{"formula": "monoclinic Cs6InAs3", "sg": "P21/m, no. 11", "xc": "r2SCAN+rVV10", "net magnetic moment μ [μB per atom]": 0.00}